First-principles data

| compound | case | method | remark | base-10 logarithm of the gas permeability of that cell in mol/(m·s·Pa) at 25 °C in the dilute limit | base-10 logarithm of the gas permeability of that cell in mol/(m·s·Pa) at 200 °C in the dilute limit | base-10 logarithm of the gas permeability of that cell in mol/(m·s·Pa) at 400 °C in the dilute limit | base-10 logarithm of the gas permeability of that cell in mol/(m·s·Pa) at 900 °C in the dilute limit |
|---|---|---|---|---|---|---|---|
| densified a-SiO₂ | one HCl molecule, at one cell's bottleneck, in a ring of 8 Si and 8 O atoms, centred 1.77 Å from the nearest atom of the undisturbed glass, closest contact H to O 1.71 Å | transition-state theory on r2SCAN+rVV10 | not checked against measurements; the glass is a bond-switching model; for the intact gas, which may also react with the glass; uncertain by an order of magnitude or more; a real film may be far more permeable | -50.2 | -37.5 | -31.1 | -24.4 |